According to rev-vdW-DF2 with spin-orbit coupling, the In2S3/In2S3 bilayer with α-In2Se3-type layers, octahedral sides outward and stacking sequence AcBbA BcCaB (at 8 GPa vertical pressure, sites listed from the bottom up, capitals for anions) (remark: not checked against measurements; a layer's own planes slip at some shifts, so it may keep its form only by symmetry) has a site-averaged interlayer electrostatic potential difference φ_upper − φ_lower of 54.4 mV.
At the rev-vdW-DF2 with spin-orbit coupling level, an antiparallel ZnI2 bilayer built from CdI2-type layers, AbC AcB stacked (site letters run upward through the stack, cations lowercase and anions uppercase) (remark: not checked against measurements) shows a site-averaged interlayer electrostatic potential difference φ_upper − φ_lower of 11.1 mV.
At the HSE06 on r²SCAN+rVV10 geometries level, 2L MoSi2N4 (parallel, AbBcBbA BcCaCcB) (with -2% biaxial strain applied, stacking notation starts at the bottom, capitals mark anions) (remark: not checked against measurements) shows a site-averaged interlayer electrostatic potential difference φ_upper − φ_lower of 96.8 mV.